First-principles data

Q: What does PET-OMat-S (machine-learned potential) give for RuCoNiAl3 (space group P3m1, No. 156)?
A: The elastic stiffness constant C44 is 74.69 GPa, the Poisson's ratio ν_H in the Hill approximation is 0.289, the polycrystalline longitudinal elastic wave velocity v_l is 6.648 km/s, the polycrystalline transverse sound velocity is 3.621 km/s and the Debye temperature (elastic) is 519.5 K.

Q: What does rVV10 give for In2Ga6Se7S (space group P3m1, No. 156) (biaxially strained by +1% in the (0001) plane, cell otherwise fixed) (remark: doubtful: the gap is so narrow that the bands may be crossed or inverted)?
A: The calculated E_g^dir is 0.092 eV.

Task: estimate the SCAN0 result for ordered Ga0.5Al0.5N (space group P4/nmm, No. 129) (P = 10 GPa).
Answer: calculated E_g^dir 5.115 eV

Q: What does r2SCAN+SOC give for BaSr3Mg2As4 (space group Cm, No. 8)?
A: The mean atomic volume is 30 Å3/atom.